With r2SCAN+rVV10, we obtain for a polar o-phase (Pca21) Hf0.5Zr0.5O2 (001) layer between two grounded Co-terminated CoSi2 (001) contacts (8 cation planes thick, ordered alloy, fluorite-type CoSi2 strained to fit the film, abrupt single-domain model, polarization counted from cubic fluorite, planes counted from the interface that the polarization points away from) (remark: not checked against measurements; the electrode is strained by up to 5.1%) a DOS at the Fermi level in cation layer 7 of 0.0040 per eV per cation and a DOS at the Fermi level in cation layer 8 of 0.059 per eV per cation.
Calculations on a Si atom (bonded to 3 C and N; one of 2 alike) of intact adsorbed SiMe3(NHSiMe3) on dried amorphous SiO2 substrate with exposed, strained silicon sites and 1.4 × 10¹⁴ free OH groups per cm² (coverage 0.69 per nm²) with r2SCAN on r2SCAN+rVV10 geometries (remark: one small patch, and a learned potential made the glass; the surface is metastable, as it has a lower form) yield a Bader effective charge of silicon in the ground state of 2.83 e, a Bader charge of Si with the core hole (hole charge included) of 1.94 e, a core-hole-induced increase in the adsorbate's Bader electron count (overestimates CT) of 0.09 and a peak-to-peak variation of the initial-state silicon 2p3/2 shift among like atoms of 0.11 eV.
Calculations on interstitial H in amorphous InGaZnO4 (cooled at 270 K/ps) (168-atom sample no. 5) with HISS + transition-state theory with r2SCAN prefactors (remark: a learned potential made the glass; the activation energy is too high, to judge by measurements; the highest saddle's energy is only estimated) yield an effective activation energy of defect diffusion, charge state +1, 100 to 400 °C of 1.12 eV and a log10 D0 (cm²/s), q = +1, 100–400 °C of -0.5.
With ωB97M-V without VV10//ωB97X-D3(BJ), we obtain for gaseous HfCl3(O2CH) (name: trichloro(formato)hafnium) (remark: not checked against measurements) an orientationally averaged static electronic polarizability of 14.1 Å³.
With HSE06 on r2SCAN geometries, we obtain for a Ga atom (bonded to 4 O; 3.76 Å from the defect) at an O vacancy holding one H (charge +1; as H on metal; the missing O was bonded to 2 Ga and 1 Zn; nearest metals Zn at 1.9 Å, Ga at 2.1 Å, Ga at 2.2 Å, Ga at 3.2 Å and Zn at 3.2 Å) in amorphous Ga-Zn oxide (Ga:Zn = 1:1) (remark: such values missed their lab check; a learned potential made the glass) a ⁷¹Ga quadrupole coupling constant (C_Q) of -14.3 MHz.
With TASK on r2SCAN geometries, we obtain for SiGe (F-43m) with B replacing 3.7% of the Si atoms (8.7×10²⁰ cm⁻³) (ordered alloy, periodic array of neutral dopants, at the undoped r2SCAN lattice, no spin-orbit coupling) (remark: not checked against measurements) a number of valence-band holes per acceptor of 1.
Calculations on O3 adsorbed on the MeCp-precovered Ir(111) surface (1.2 MeCp/nm²) (1.61 nm² cell) with r2SCAN+rVV10//rev-vdW-DF2 (remark: the same calculation in rev-vdW-DF2 missed its lab check on clean surfaces; an adsorbed state may be short-lived; it may split as it lands) yield an adsorption energy (negative values indicate binding) of -3.30 eV.
With r2SCAN+rVV10 on rescaled r2SCAN geometries, we obtain for interstitial H (H_i) diffusion in dinickel silicide in Pnma, #62 (remark: not checked against measurements; reaching this path from the most stable site may cost more) an activation barrier for 3D migration neglecting zero-point vibrational energy of 0.50 eV and a 3D diffusion barrier with r2SCAN zero-point correction of 0.55 eV.